DFT (r2SCAN) gives Li7Mg2 (No. 164) a net magnetization of 0.00 Bohr magnetons per atom.
DFT (r2SCAN) gives Ba2YCu2CoO7 (No. 47) a reflectance contrast between polarisations at 633 nm of 41 points, an average interband ε2 from 800 to 2500 nm of 0.6, a mean absorption cross section per unit volume of a small sphere in water at wavelengths from 700 to 1350 nm of 21.0 μm² per μm³ and a mean absorption cross section per unit volume of a small sphere in water at wavelengths from 400 to 700 nm of 17.4 μm² per μm³.
r2SCAN+rVV10 gives a (112) slab of LaAu3In4 (No. 123) a surface energy of 0.95 J/m^2.
DFT (r2SCAN) gives IrO2 (P42/mnm) a net magnetization of 0.00 Bohr magnetons per atom.
Boltzmann equation in r2SCAN+rVV10 gives TlPt2S3 (No. 164) (remark: relaxed again to a c axis 7% shorter than its try's) a fraction of the phonon thermal conductivity carried by interband tunneling at 300 K (r2SCAN BTE) of 5.95 % and a mean relative phonon linewidth at 300 K (BTE, r2SCAN) of 1.22 %.
Ziman's formula (on r2SCAN's electron-phonon coupling, with PBEsol's spin-orbit correction) gives TaN (P-62m) a temperature coefficient of the phonon-limited resistivity at 300 K (r2SCAN, with any spin-orbit correction) of 0.438 % per K.
Boltzmann equation in r2SCAN+rVV10 gives AgMg2InSe4 (Cm) a fraction of the phonon thermal conductivity carried by interband tunneling at 300 K (r2SCAN BTE) of 10.00 %, a ratio of largest to smallest principal lattice thermal conductivity at 300 K from the phonon Boltzmann equation at the r²SCAN level of 1.83, a worst-direction phonon thermal conductivity kph at 300 K (Boltzmann transport, r2SCAN) of 0.82 W m-1 K-1, a mean relative phonon linewidth at 300 K (BTE, r2SCAN) of 4.80 % and a directionally averaged lattice thermal conductivity κL at 300 K from the r2SCAN phonon BTE of 1.12 W m-1 K-1.
hybrid DFT (HSE06) gives Sr3Ga2As4 (No. 15) a calculated band gap Eg of 1.36 eV.
DFT (r2SCAN) gives Zr2Cd3 (No. 139) an atomic volume of 21.4 Å^3/atom.
Boltzmann equation in r2SCAN gives Mg4Te3S (Pmm2) a fraction of the phonon thermal conductivity carried by interband tunneling at 300 K (r2SCAN BTE) of 0.74 %, a ratio of largest to smallest principal lattice thermal conductivity at 300 K from the phonon Boltzmann equation at the r²SCAN level of 1.34, a worst-direction phonon thermal conductivity kph at 300 K (Boltzmann transport, r2SCAN) of 7.62 W m-1 K-1, a mean fractional phonon linewidth ⟨Γ/ω⟩ at T = 300 K from r²SCAN of 0.9 % and a directionally averaged lattice thermal conductivity κL at 300 K from the r2SCAN phonon BTE of 8.55 W m-1 K-1.
DFT (PBEsol) gives manganese tetraboride (MnB4) (No. 58) a highest spin polarisation of the phonon-limited conductivity along any direction of 0.00 %, an abs(mean current spin polarization), e–ph scattering only of 0.00 % and an e-ph-limited resistivity at 300 K, minimised over current direction of 21.48 μΩ·cm.
DFT (r2SCAN) gives molybdenum oxide trifluoride (MoOF3) (No. 14) a formation energy from the elements of -2.54 eV per atom.
r2SCAN+rVV10 predicts that In2Sn5Bi2 (No. 12) has a net magnetization of 0.00 Bohr magnetons per atom.
DFT (r2SCAN) gives Ti6SiN4 (No. 63) a density of 5.05 g/cm3, a ΔE vs. competing phases of 35 meV atom⁻¹, an E_coh of 6.34 eV per atom and a density of states at the Fermi energy of 0.54 per eV per atom.
r2SCAN+rVV10 gives ScGa2Te4 (No. 166) an atomic volume of 30.6 Å^3/atom.
r2SCAN+rVV10 predicts that TlCoTe2 (P-3m1) has a density of 8.56 g/cm3, a ΔE vs. competing phases of 59 meV atom⁻¹, an E_coh of 3.26 eV per atom and a density of states at the Fermi energy of 0.29 per eV per atom.